Calculated properties

## BaH4O2Br2 (C2/c), (001) surface, 11.4 Å film
HSE12s results
calculated band-gap energy: 5.66 eV

## lanthanum indium bismuth selenide LaIn2BiSe4 (No. 10)
PBEsol0 results
calculated band-gap energy: 0.91 eV

## AlNiTe2Br2 (P-1)
r2SCAN-L results
calculated band-gap energy: 0.00 eV

## Hf3TiBi4 (Pmmn), sheet, 1 layer
HSE06+D3(BJ) results
calculated band-gap energy: 0.00 eV

## Cu2Sn2AsP2Sb (C2)
HSE06 hybrid DFT results
calculated band-gap energy: 0.00 eV

## hexagonal close-packed Al, (10-11) slab, 6.5 Å thick film
HSE06 hybrid DFT results
calculated band-gap energy: 0.00 eV
measured: bulk Al (phase not stated): band gap = 0 eV (a metal, no gap)

## yttrium palladium boride Y2Pd6B (No. 166), (0001) slab, 18.5 Å thick film
r2SCAN meta-GGA results
calculated band-gap energy: 0.00 eV

## cesium rubidium silver telluride CsRbAg6Te4 (No. 12)
DFT-LDA results
calculated band-gap energy: 1.86 eV

## Ba-Zn-Al-Sn compound BaZn2AlSn (No. 107), (100) slab, 6.9 Å thick film
HSE06 hybrid DFT results
calculated band-gap energy: 0.00 eV

## InSiO3 (No. 162), (11-20) slab, 7.1 Å thick film
HISS results
calculated band-gap energy: 4.42 eV

## Ir-Rh-Pt compound Ir3Rh3Pt (No. 148)
BEEF-vdW results
calculated band-gap energy: 0.00 eV

## Hf2AlC MAX phase (P63/mmc), (11-20) surface, 6.5 Å film
HSE06 hybrid DFT results
calculated band-gap energy: 0.00 eV